## Y₂IrAgGa₄ (Amm2, No. 38), 193Ir Mössbauer resonance
DFT-r2SCAN results
isomer shift at Ir nuclei with respect to a metallic Ir absorber: -0.06 mm/s

## MgV₂Br₆ (C2/m, No. 12)
r2SCAN+U+rVV10 results
in-plane me*: 2.6 m₀
conduction-band density-of-states effective mass: 5.1 m₀
effective DOS Nc (T = 300 K): 2.9e+20 cm^-3
energy distance to the next-lowest conduction band with the same spin orientation: 0.02 eV
effective mass of holes: 6.9 m₀
in-plane hole effective mass: 6.4 m₀

## CrV2Te6 (C2/m)
r2SCAN+rVV10 results
average Bader volume of Cr: 11.8 Å^3
average Bader volume of V: 11.4 Å^3
average Bader volume of Te: 33.9 Å^3

## Sc₆P₂Te₃Se (C2/m, No. 12)
DFT-r2SCAN results
volume: 22.2 Å³ per atom

## C₁₂H₈Eu₂N₄O₁₄ (C2/c, No. 15)
DFT-HSE06 results
calculated min. direct gap: 2.63 eV

## ErCrO₃ (Pnma, No. 62)
r2SCAN+U results
shear modulus: 109 GPa
elastic modulus: 279 GPa
Poisson coefficient: 0.28
ρ_calc: 8.27 g/cm^3
incompressibility K: 213 GPa
universal elastic anisotropy index: 0.13

## YCr(PO₄)₂ (P3̄m1, No. 164)
r2SCAN+U results
bulk-to-shear modulus ratio: 2.20
longitudinal sound velocity: 7.41 km/s
S-wave velocity VS: 3.94 km/s
average sound velocity: 4.40 km/s
Debye temperature θD: 575 K
theoretical minimum κL: 1.6 W m-1 K-1

## MnSnCl₄ (Pmn2₁, No. 31)
r2SCAN+U+rVV10 results
calculated energy band gap: 3.53 eV

## CaMgSn (Pnma, No. 62)
DFT-r2SCAN results
average Bader volume of Ca: 16.0 Å^3
average Bader volume of Mg: 8.5 Å^3
average Bader volume of Sn: 56.3 Å^3

## C₈H₁₆Cl₂O₄Pu (P1̄, No. 2)
DFT-HSE06 results
calculated energy band gap: 2.73 eV

## Ni₄CBi₂ (I4/mmm, No. 139)
DFT-r2SCAN results
Ni 3d PDOS at EF (states/eV/Ni atom): 0.46
C 2p PDOS at EF (states/eV/C atom): 0.30
Bi 6s PDOS at EF (states/eV/Bi atom): 0.059
Bi 6p PDOS at EF (states/eV/Bi atom): 0.34

## AgCuAl2O4 (P-6m2)
DFT-r2SCAN results
energy separation between the two highest valence bands: 0.96 eV

## LaAuOSe (P21)
r2SCAN+rVV10 results
minimum La–O interatomic distance: 2.38 Å
minimum Au–Se interatomic distance: 2.40 Å

## Ni₂₁Ga₂B₆ (Fm3̄m, No. 225)
DFT-r2SCAN results
minimum Ni–B interatomic distance: 2.06 Å
minimum Ni–Ga interatomic distance: 2.38 Å
shortest Ni–Ni bond length: 2.39 Å

## Y3AuAl2 (P4/mmm)
DFT-r2SCAN results
bulk modulus: 72 GPa

## Ba₂Cu₅Ga₄ (Fmmm, No. 69)
DFT-r2SCAN results
resistivity–mean free path product along the worst axis: 25.2 ×10⁻¹⁶ Ω m²

## Cs₃Pb₂Cl₉ (P3̄m1, No. 164)
r2SCAN+rVV10 results
formation enthalpy: -1.71 eV/atom

## (C₈H₁₄N₂)Cl₂ (P1̄, No. 2)
r2SCAN+rVV10 results
elastic stiffness constant C45: -2.0 GPa
elastic stiffness constant C46: -2.1 GPa
elastic stiffness constant C56: -1.4 GPa

## Sc₂Pd₉Bi (P4/mmm, No. 123)
DFT-r2SCAN results
volume-normalized absorption cross section of a small nanosphere in water (400–700 nm): 10 μm²/μm³
volume-normalized absorption cross section of a small nanosphere in water (700–1350 nm): 4.4 μm²/μm³

## Co₆OF₁₁ (Cm, No. 8)
r2SCAN+U results
conduction-band effective mass: 31.00 m₀

## Pt₂GaSn (P6̄m2, No. 187)
DFT-r2SCAN results
wavelength of the reflectance dip: 480 nm
reflectance at the dip: 45 %

## C₁₁H₁₀BrNO₂ (P2₁, No. 4)
r2SCAN+rVV10 results
hole eff. mass (a direction): 3.3 m₀
hole effective mass along the b axis: 8.5 m₀
mh* along c: 45 m₀

## CsPO₂Cl₂ (Pnma, No. 62)
DFT-r2SCAN results
hole effective mass along the b axis: 8.3 m₀
hole eff. mass (a direction): 14 m₀
mh* along c: 24 m₀

## LaYZr₂ (P4mm, No. 99)
DFT-r2SCAN results
remark: metallic, and in good metals electrons carry most of the heat
bulk-to-shear modulus ratio: 2.22
longitudinal sound velocity: 3.33 km/s
S-wave velocity VS: 1.77 km/s
average sound velocity: 1.98 km/s
Debye temperature θD: 190 K
theoretical minimum κL: 0.40 W m-1 K-1